Computed values

Within DFT-PBEsol, a neutral N interstitial in Sc2HfIr9 (P4/mmm) (24-atom cell) is found to have a density of states within about 0.4 eV of the Fermi level of 0.695 states/eV per atom.
Within DFT (LDA), the Mg-Sc-Pt compound MgScPt (Pnma, No. 62) is found to have a density of states within about 0.4 eV of the Fermi level of 0.655 states/eV per atom.
Within optPBE-vdW, silver-site palladium (site 4 of 9) in Au-Ag-Sn compound Au$_3$Ag$_9$Sn$_4$ (P3m1, No. 156) (dopant: Pd, 11.1%) is found to have a density of states within about 0.4 eV of the Fermi level of 0.354 states/eV per atom.
Within DFT (LDA), the Ti-Cu-Al compound TiCu$_6$Al$_6$ (C2/m, No. 12) is found to have a density of states within about 0.4 eV of the Fermi level of 0.324 states/eV per atom.
Within r²SCAN-L, a neutral Ru-on-Al antisite (13-fold site) in RuGa2Al6 (P31m) (27-atom cell) is found to have a density of states within about 0.4 eV of the Fermi level of 0.356 states/eV per atom.
A neutral indium-site vacancy (10-fold site) in Pt-In compound PtIn$_5$ (I4/mcm, No. 140) (calculated in a cell of 24 atoms) was studied in DFT-PBEsol (remark: doubtful), where its density of states within about 0.4 eV of the Fermi level equals 0.385 states/eV per atom.
Within optB88-vdW, a neutral bromine-site vacancy (site 3 of 4) in technetium tribromide (Pmmn, No. 59) (calculated in a cell of 32 atoms) is found to have a density of states within about 0.4 eV of the Fermi level of 0.968 states/eV per atom.
A neutral Y vacancy in YMn2Ge2 (I4/mmm) (25-atom cell) was studied in SCAN, where its density of states within about 0.4 eV of the Fermi level equals 0.535 states/eV per atom, its spin polarisation near the Fermi level equals -32.44 %, its net spin moment of the cell equals 38.19 μB and its largest spin moment on one atom equals 3.819 μB.
Within DFT-PBEsol, nitrogen-site carbon (next to 6 Nb) in Nb$_3$MoN$_4$ (niobium molybdenum nitride) (P$\bar{6}$m2, No. 187) (on 1 of 16 sublattice sites) is found to have a density of states within about 0.4 eV of the Fermi level of 0.337 states/eV per atom.
Nickel-site palladium (site 1 of 5) in Cr-Ni-Zn compound Cr$_3$Ni$_{12}$Zn (P4/mmm, No. 123) (dopant: Pd, 4.17%) was studied in DFT-r2SCAN, where its density of states within about 0.4 eV of the Fermi level equals 1.105 states/eV per atom, its spin polarisation near the Fermi level equals 25.19 %, its net spin moment of the cell equals 17.55 μB and its largest spin moment on one atom equals 2.902 μB.
Silicon-site bismuth in Co$_2$PdSi$_2$ (cobalt palladium silicide) (P4/mbm, No. 127) (on 1 of 12 sublattice sites) was studied in DFT-HSE06, where its density of states within about 0.4 eV of the Fermi level equals 0.358 states/eV per atom.
Within DFT-PBEsol, a neutral carbon-site vacancy (next to 6 Ti) in HfTi$_4$C$_2$N$_3$ (R3m, No. 160) (calculated in a cell of 40 atoms) is found to have a density of states within about 0.4 eV of the Fermi level of 0.332 states/eV per atom.